| Crystal | Space group | Functional | Remark | Shear modulus (Hill average) [GPa] | Young's modulus (Hill average) [GPa] | Elastic constant C11 [GPa] | Elastic constant C12 [GPa] | Elastic constant C13 [GPa] | Elastic constant C33 [GPa] |
|---|---|---|---|---|---|---|---|---|---|
| Ru2RhAgAl4 | R-3m, #166 | SevenNet-0 (machine-learned potential) | - | 41.97 | 116.6 | 230.7 | 148.5 | 144.9 | 240.4 |
| Sb2O3 | P-3m1 | AM05 | doubtful: the cell is unstable against strain in DFT | 38.23 | 104.3 | 190.1 | 122.8 | 101.5 | 142.1 |
| MnNbP2 | P-3m1, #164 | PET-OMat-S (machine-learned potential) | - | 90.31 | 222.8 | 181.9 | 67.34 | 136.3 | 349.8 |
| SbScSe2Te | R3m, #160 | SevenNet-0+D3(BJ) (machine-learned potential) | doubtful: it relaxed to a cell whose proportions differ from the given one's by over 8% | 10.63 | 29.33 | 56.10 | 26.06 | 35.80 | 63.63 |